Computed values

crystal  space group  system  method  remark  result
Σ3 (112)[1-10] symmetric tilt grain boundary of CsCl-structured NiAl with substitutional Zn on Ni sites  -  with 4.98 solute atoms per square nanometre  LAK + Landauer transport  the same calculation in r2SCAN missed its lab check on pure metals' clean boundaries; may not be converged  specific resistance added to the clean boundary's 0.101 fΩ m²; specific resistance 0.407 fΩ m²; mean electron reflection probability 29.9 %; Landauer conductance per area 0.7338 ×10¹⁵ S/m²
isolated H adatom on an unsupported GaSe monolayer  -  -  r2SCAN+rVV10  the same atoms are lower as another defect; such values missed their lab check  transition level above valence band (+1/-1) 1.57 eV; transition level below conduction band (+1/-1) 1.02 eV; transition level relative to the vacuum level (+1/-1) -4.52 eV
Si(111) bearing one H per top Si atom, following adsorption of 0.9 HCl per nm²  -  surface area of 1.15 nm² per cell  r2SCAN+rVV10  a rebuilt layer, which a real surface needn't reach; this method missed its lab check on level shifts  highest occupied level of the slab (relative to vacuum) -5.26 eV; lowest unoccupied level of the slab (relative to vacuum) -3.91 eV
cubic diamond (carbon)  -  As_i center, charge state +2, 1 unpaired electron, free-carrier scattering neglected, defect concentration 1 × 10²⁰ cm⁻³  HSE06 (partly with r2SCAN force constants) + T-matrix and Boltzmann transport  the same calculation in r2SCAN missed its lab check on dopants that give free carriers; leaves out scattering by the defect's spin or reorientation; from a small supercell, whose images affect the defect strongly  mean phonon-defect scattering rate from the force-constant change alone (4 THz) 1.0 ns⁻¹; mean phonon-defect scattering rate from the force-constant change alone (6 THz) 6.6 ns⁻¹; mean phonon-defect scattering rate from the force-constant change alone (8 THz) 37 ns⁻¹; mean phonon-defect scattering rate from the force-constant change alone (12 THz) 180 ns⁻¹; mean phonon-defect scattering rate from the force-constant change alone (16 THz) 200 ns⁻¹; mean phonon-defect scattering rate from the force-constant change alone (24 THz) 150 ns⁻¹
α-cristobalite SiO2(101) with 4.9 single silanols per nm²  -  C atom (in CH5AlN; bonded to 3 H and Al) of the adsorbed product of the step O-AlMe2* + NH3 → O-AlMe(NH2)* + CH4 (earlier: AlMe3 monomer binds at O-H and loses Me as CH4), coverage 0.61 per nm²  r2SCAN+rVV10  the product may have lower forms  shortest bond length C-H 1.09 Å; longest bond length C-H 1.10 Å; bond length C-Al 1.94 Å; height above the adsorbate-free surface's top heavy atom 2.2 Å
LiIr  P-6m2, No. 187  -  RPBE  not checked against measurements  Fermi surface area summed over both spins 37.3 Å⁻²; mean Fermi velocity 7.87 ×10⁵ m/s; density of states at the Fermi level 0.635 states/(eV atom)
K–I pair (neutral atoms, isolated)  -  lowest state found, referenced to the free atoms  scalar-relativistic CCSD(T)  not checked against measurements  interaction energy (0.4 Å apart) 3232.4 eV; interaction energy (0.45 Å apart) 2358.8 eV; interaction energy (0.5 Å apart) 1774.6 eV; interaction energy (0.6 Å apart) 1031.3 eV; interaction energy (0.7 Å apart) 621.1 eV; interaction energy (0.8 Å apart) 399.6 eV
amorphous HfO2 with 6.7×10¹⁴ OH/cm²  -  reaction O-H* + HfCp(NMe2)3 → O-Hf(C5H5)(NMe2)2* + HNMe2 (HfCp(NMe2)3 = (cyclopentadienyl)tris(dimethylamido)hafnium) at a full inhibitor layer of iodoethane (bound by EtI → C2H5* + I*; 1.7 per nm²), A = 1.19 nm² per cell  ωB97M-V//r2SCAN+rVV10  not checked against measurements; a spectator ligand has slipped on or left its metal; one patch of a glass that a learned potential made  reaction energy (from the separated reactants to the adsorbed products) -1.25 eV
a-InGaZnO (In:Ga:Zn = 2:1:1)  -  Ga atom (bonded to 4 O at 1.82 to 1.91 Å) (the higher in coupling of 2 such), pristine structure from quench run 1  r2SCAN with semicore states  such values missed their lab check; a learned potential made the glass  quadrupole coupling C_Q of ⁷¹Ga 22.5 MHz
Co/Si-terminated CoSi(100): SiI3OC(CH3)(CHC(CH3)(O))* -> SiI2OC(CH3)(CHC(CH3)(O))* + I*  -  -  harmonic transition-state theory on RPBE//rev-vdW-DF2  -  log10 of the reaction probability per collision from the gas (300 °C) -5.5
layered hexagonal (held flat) AlN with Sc on 8.33% of the cation sites  -  clamped to the wurtzite phase's (0001) plane at 0% biaxial strain, one quasi-random Al44Sc4N48 cell  r2SCAN+rVV10  -  mean Bader charge of Al 2.53 e; mean Bader charge of Sc 1.85 e; mean Bader charge of N -2.47 e
V_O filled by one H in amorphous In-Ga-O, In:Ga = 1:5  -  -  DD-PBE0  a learned potential made the glass; not checked against measurements  standard deviation over sites of the reaction energy per H of filling the vacancy from H2 gas (charge 0 when empty and +1 when filled, Fermi level at the conduction band minimum) 0.39 eV; standard deviation over sites of the reaction energy per H of filling the vacancy from H2 gas (charge +2 when empty and +1 when filled, Fermi level at the conduction band minimum) 0.63 eV
Ga-Zn-O in the amorphous phase (Ga:Zn at. ratio 1:2)  -  O atom (bonded to 2 Ga and 2 Zn; 3.36 Å from the defect) at an O vacancy holding two H (charge 0; as two H on metals; the missing O was bonded to 1 Ga and 3 Zn; nearest metals Zn at 1.6 Å, Ga at 1.9 Å, Zn at 1.9 Å, Zn at 3.0 Å and Zn at 3.2 Å)  LAK on r2SCAN geometries  such values missed their lab check; a learned potential made the glass  quadrupole coupling C_Q of ¹⁷O 3.42 MHz
amorphous InGaZnO4 of low density (4.75 g/cm³)  -  O atom (neighbours Ga at 1.84 Å (which has 4 O), In at 2.10 Å (4 O), In at 2.15 Å (6 O); 2.65 Å from the defect) at an O vacancy (charge 0; the missing O was bonded to 1 In, 1 Ga and 2 Zn; nearest metals Zn at 2.1 Å, Ga at 2.2 Å, In at 2.3 Å, Zn at 2.4 Å and Zn at 3.0 Å)  HSE06 on r2SCAN geometries  such values missed their lab check; a learned potential made the glass  quadrupole coupling C_Q of ¹⁷O 5.15 MHz; field-gradient asymmetry η 0.24
bare tungsten(110)  -  reaction [C5H4N]* + Ru(EtCp)2 → EtCp* + [C5H4N]Ru(EtCp)* (Ru(EtCp)2 = bis(ethylcyclopentadienyl)ruthenium) at a full inhibitor layer of pyridine (bound by pyridine → C5H4N* + ½ H2; 4.7 per nm²), less one molecule per cell,, 1.48 nm² supercell, gas pressure 10 Pa  transition-state theory on r2SCAN+rVV10  not checked against measurements; from a constrained structure, not a true saddle; the final products' energy is unknown; with estimated vibrations  log10 of the net rate per site in s⁻¹, ignoring competing reactions (150 °C) -26.1; log10 of the net rate per site in s⁻¹, ignoring competing reactions (250 °C) -21.2; log10 of the net rate per site in s⁻¹, ignoring competing reactions (350 °C) -18.0
reaction ScI3* + AlH2* → AlH2I* + ScI2* on the Al/Sc-terminated Al3Sc(111) surface  -  -  RPBE//rev-vdW-DF2  -  activation barrier from the separately adsorbed reactants 1.24 eV
a-InGaZnO (In:Ga:Zn = 1:4:1)  -  O atom (bonded to 2 In and 1 Zn at 1.97 to 2.15 Å), pristine structure from quench run 1  LAK on r2SCAN geometries  such values missed their lab check; a learned potential made the glass; the sign means little, as η is near 1  quadrupole coupling C_Q of ¹⁷O -3.70 MHz
a-InGaZnO (In:Ga:Zn = 1:3:2)  -  O atom (bonded to 3 Ga at 1.86 to 1.89 Å) (the lower in coupling of 2 such), pristine structure from quench run 4  LAK on r2SCAN geometries  such values missed their lab check; a learned potential made the glass  quadrupole coupling C_Q of ¹⁷O 5.54 MHz
AlN(10-10), with one OH on each top Al and one H on each top N, after adsorbing 2.2 HCl per nm²  -  0.93 nm² cell  r2SCAN+rVV10  a rebuilt layer, which a real surface needn't reach; from a provisional projection; the starting surface has a lower form  mean ICOHP of the intact back bonds to Al before the modification (surface N bonded to 1 H of the added atoms) -5.63 eV; mean ICOHP of the intact back bonds to Al after the modification (surface N bonded to 1 H of the added atoms) -5.52 eV
tetragonal (P42/nmc) ZrO2 with Ge on 18.8% of the cation sites  -  stress-free, one quasi-random Zr26Ge6O64 cell  HSE06  the same calculation in r2SCAN+rVV10 missed its lab check; the tetragonal cell is distorted, and is tetragonal only on average  mean static permittivity (at fixed strain) 27.7; lowest principal static permittivity (at fixed strain) 18.0; middle principal static permittivity (at fixed strain) 29.8; highest principal static permittivity (at fixed strain) 35.3
reaction 11 Al(C2H5)3(g) + [RuCl4]2(g) → Ru2Al3(s) + 8 Al(C2H5)2Cl(g) + 17/2 C2H4(g) + 17/2 C2H6(g)  -  -  ωB97M(2) with measured sublimation enthalpies and rev-vdW-DF2's formation energy of the solid  the same calculation in ωB97M-V missed its lab check  reaction enthalpy at 298 K -16.02 eV
HfO2:Ti (12.5 cat%) in the monoclinic P21/c phase  -  coherent with the (001) plane of the polar phase at +2% biaxial strain, in its own most stable orientation, one SQS supercell (Hf28Ti4O64)  r2SCAN+rVV10  -  effective coordination number of Ti 5.8; mean bond length of Ti 2.008 Å; effective coordination number of Hf 6.7; mean bond length of Hf 2.119 Å; effective coordination number of O 3.4; mean bond length of O 2.106 Å
zinc-blende SiGe  F-43m, No. 216  Y_Si center, ordered alloy phase, net charge +1  r2SCAN  such values missed their lab check; one k-point can split like atoms by about 0.3 eV  initial-state Ge 2p binding-energy shift from the perfect crystal (mean over 2 atoms 2.7 Å from the defect's centre) 0.23 eV; initial-state Ge 2p binding-energy shift from the perfect crystal (mean over 2 atoms 2.9 Å from the defect's centre) -0.40 eV; initial-state Si 2p binding-energy shift from the perfect crystal (mean over 4 atoms 3.4 Å from the defect's centre) 0.48 eV; initial-state Ge 2p binding-energy shift from the perfect crystal (mean over 2 atoms 3.8 Å from the defect's centre) 0.54 eV; initial-state Si 2p binding-energy shift from the perfect crystal (mean over 2 atoms 4.0 Å from the defect's centre) 0.07 eV; initial-state Si 2p binding-energy shift from the perfect crystal (mean over 2 atoms 4.2 Å from the defect's centre) 0.34 eV
clean (111) surface of aluminum  -  C atom (bonded to 2 H, C and Zn; one of 2 alike) of intact adsorbed ZnEt2, θ = 0.91 nm⁻²  PBEsol ΔSCF on r2SCAN+rVV10 geometries  its lab check passed, but had no case like this; at best metastable, as a reacted form is lower  core-level C 1s binding energy (from the Fermi level, calibrated to one measured line) 283.34 eV
gaseous Nb((CH3)3CN)(N(CH3)2)3  -  10 Pa mixed with 100 Pa of N2  unimolecular rate theory on ωB97M-V//PBE0-D3(BJ)  this method missed its lab check on main-group rates  log10 of an upper bound on the total one-step unimolecular decomposition rate in s⁻¹ (100 °C) -11.9; log10 of an upper bound on the total one-step unimolecular decomposition rate in s⁻¹ (200 °C) -6.2; log10 of an upper bound on the total one-step unimolecular decomposition rate in s⁻¹ (300 °C) -1.9; log10 of an upper bound on the total one-step unimolecular decomposition rate in s⁻¹ (400 °C) 0.8; temperature at which an upper bound on the total one-step unimolecular decomposition rate reaches 0.01 s⁻¹ 295 °C
Mo(110)-(2×1)-O (θ = 1/2, 3-fold hollow sites)  -  Ru atom (bonded to 7 C) of intact adsorbed tricarbonyl(2,3-dimethylbutadiene)ruthenium, θ = 0.89 nm⁻²  RPBE ΔSCF on r2SCAN+rVV10 geometries  its lab check passed, but had no case like this; its calibration, in a metal, may not carry over; at best metastable, as a reacted form is lower; less sure for a transition metal in a compound  core-level Ru 3d5/2 binding energy (from the Fermi level, calibrated to one measured line) 280.63 eV
Co  P63/mmc  free-standing 0.43 nm thick (10-10) film, 4 atomic layers, both faces Co-terminated and cut 0.71 Å above the next layer  PBEsol  -  largest atomic magnetic moment 1.78 μB; lowest atomic magnetic moment (negative if opposed to the largest) 1.67 μB; net sum of the atomic magnetic moments (per 4-atom cell) 6.90 μB
TiN (100), bare  -  reaction Mo(PhEt)2 → Mo(PhEt)* + PhEt* (Mo(PhEt)2 = bis(ethylbenzene)molybdenum) at a full inhibitor layer of ethanol (bound by EtOH → C2H5O* + ½ H2; 6.7 per nm²), less one molecule per cell,, A = 1.78 nm² per cell  r2SCAN+rVV10  not checked against measurements  reaction energy (from the separated reactants to the adsorbed products) -0.60 eV
bare Cu(100)  -  surface Cu atom (bonded to 8 Cu, and to O of the adsorbate; 0.1 Å above the adsorbate-free surface's top heavy atom) beside intact adsorbed EtOH, coverage 0.99 per nm²  r2SCAN on r2SCAN+rVV10 geometries  -  Bader charge of Cu (ground state) 0.17 e; Bader charge of Cu (with the core hole, counting its charge) 0.65 e
slab model of the monoclinic Hf0.5Zr0.5O2 (110) surface (P21/c, free-standing, 8 cation layers)  -  ordered in alternate Hf and Zr planes, both in-plane lattice constants strained by +3%, zero adsorbate coverage  r2SCAN+rVV10  not checked against measurements  mean cation Bader charge in cation layer 1 (counted from the surface, mean of both faces) 2.59 e; mean cation Bader charge in cation layer 2 (counted from the surface, mean of both faces) 2.65 e; mean cation Bader charge in cation layer 3 (counted from the surface, mean of both faces) 2.66 e; mean cation Bader charge in cation layer 4 (counted from the surface, mean of both faces) 2.66 e
N replacing O, with added H, close to the interface of the a-SiO2/a-InGaZnO4 heterostructure, model no. 2  -  in the amorphous InGaZnO4, 1.5 Å away from interface 1  HSE06  one site in one model; a metastable level; the glass itself may hold the carrier; the passivant doesn't stay bonded at the defect; this method missed its lab check  transition level above valence band of amorphous InGaZnO4 (+1/0) 0.47 eV
gas-phase dissociative ionization e⁻ + CoCp(CO)2 → CoCp(CO)⁺ + CO + 2 e⁻  -  -  PBE0-D3(BJ)//ωB97X-D3(BJ)  not checked against measurements; the double hybrid and the other functionals disagree; a ground state's spin is unsure  thermochemical threshold energy at 0 K 8.63 eV